DFT results

compound & case & functional & remark & result \\
\hline
a-InGaZnO$_{4}$ & Zn atom (bonded to 4 O at 1.96 to 2.07 Å), pristine structure from quench run 6 & r2SCAN with semicore states & such values missed their lab check; a learned potential made the glass & ⁶⁷Zn C_Q -16.6 MHz \\
amorphous In-Zn oxide (In:Zn = 1:3) & Zn atom (bonded to 4 O; 3.27 Å from the defect) at interstitial H (charge -1; as a hydroxyl; nearest metals In at 2.3 Å, Zn at 2.4 Å, Zn at 2.6 Å, In at 2.7 Å and Zn at 2.7 Å) & LAK on r2SCAN geometries & such values missed their lab check; a learned potential made the glass; it may ionize in a larger cell; metals trap two of the electrons, and in HSE06 such forms are almost never as stable as charge +1 & ⁶⁷Zn C_Q -14.6 MHz \\
amorphous In-Ga-Zn-O (In:Ga:Zn = 1:3:6) & Zn atom (bonded to 4 O; 3.03 Å from the defect) at an O vacancy (charge 0; the missing O was bonded to 2 Ga and 1 Zn; nearest metals Ga at 1.3 Å, Ga at 1.3 Å, Zn at 3.0 Å, Zn at 3.0 Å and Zn at 3.5 Å) & HSE06 on r2SCAN geometries & such values missed their lab check; a learned potential made the glass; includes a lasting rearrangement of the glass; the sign means little, as η is near 1 & ⁶⁷Zn C_Q -16.4 MHz \\
amorphous In-Zn-O with In:Zn = 1:5 & Zn atom (bonded to 5 O; to 4 O without the defect; 3.60 Å from the defect) at an O vacancy holding one H (charge -1; as H on metal; the missing O was bonded to 4 Zn; nearest metals Zn at 1.8 Å, Zn at 1.9 Å, Zn at 2.2 Å, Zn at 2.8 Å and Zn at 3.4 Å) & r2SCAN & such values missed their lab check; a learned potential made the glass; it may ionize in a larger cell; metals trap two of the electrons, and in HSE06 such forms are almost never as stable as charge +1 & ⁶⁷Zn C_Q 20.5 MHz; EFG asymmetry parameter η 0.42 \\
amorphous In-Ga-Zn-O (In:Ga:Zn = 5:1:3) & Zn atom (bonded to 5 O at 1.98 to 2.30 Å), pristine structure from quench run 2 & r2SCAN & such values missed their lab check; a learned potential made the glass & ⁶⁷Zn C_Q 7.9 MHz; EFG asymmetry parameter η 0.87 \\
amorphous In-Ga-Zn-O (In:Ga:Zn = 1:1:4) & Zn atom (bonded to 4 O; 3.03 Å from the defect) (the higher in coupling of 2 such) at interstitial H (charge -1; as H on metal; nearest metals Ga at 1.6 Å, Zn at 2.6 Å, Zn at 2.9 Å, Zn at 3.0 Å and Zn at 3.0 Å) & HSE06 on r2SCAN geometries & such values missed their lab check; a learned potential made the glass; usually not the lowest form at this charge & ⁶⁷Zn C_Q 13.7 MHz \\
amorphous In-Ga-Zn-O (In:Ga:Zn = 1:3:2) & Zn atom (bonded to 4 O; 3.79 Å from the defect) at an O vacancy (charge 0; the missing O was bonded to 3 In and 1 Ga; nearest metals Ga at 1.7 Å, In at 2.2 Å, In at 2.5 Å, In at 2.6 Å and Zn at 3.1 Å) & HSE06 on r2SCAN geometries & such values missed their lab check; a learned potential made the glass & ⁶⁷Zn C_Q 18.6 MHz \\
amorphous In-Ga-Zn-O (In:Ga:Zn = 5:1:6) & Zn atom (bonded to 5 O at 1.95 to 2.47 Å), pristine structure from quench run 1 & r2SCAN with semicore states & such values missed their lab check; a learned potential made the glass; the sign means little, as η is near 1 & ⁶⁷Zn C_Q -17.1 MHz \\